DFT results

compound, symmetry, case, functional, ΔE relative to the R3m ordered structure (0% unlike pairs) [meV atom⁻¹]
CdHg2Se5Zn2, No. 160, ordered R3m structure with 12% unlike-atom pairs, DFT (PBEsol), -0.461